Simulation summary

r2SCAN on HSE06 geometries predicts that a defect pair of a carbon-on-silicon antisite defect and sulfur replacing carbon in 4H-carborundum (4H polytype, charge +1, spin 1/2, on the hexagonal site of C and the quasi-cubic site of Si, about Cs symmetry, nucleus: C with 4 Si at 1.88 to 1.90 Å, 4.38 Å from the atom with the most spin) (remark: in a test radical the isotropic part was over 25% off the all-electron value) has a carbon-13 contact hyperfine coupling of 17.9 MHz and a dipolar ¹³C hyperfine coupling constant T (A∥ = a_iso + 2T) of 1.51 MHz.
hybrid DFT (HSE06) predicts that a substitutional chromium atom in C (carbon) [Fd-3m] (charge -1, spin 1/2, about D2d symmetry, nucleus: C with 4 C at 1.53 to 1.55 Å, 3.91 Å from the atom with the most spin, mean of 4 alike) has a carbon-13 contact hyperfine coupling of 1.02 MHz, a dipolar ¹³C hyperfine coupling constant T (A∥ = a_iso + 2T) of 0.41 MHz and an integrated spin magnetization in the atom's Voronoi volume of 0.001 electrons.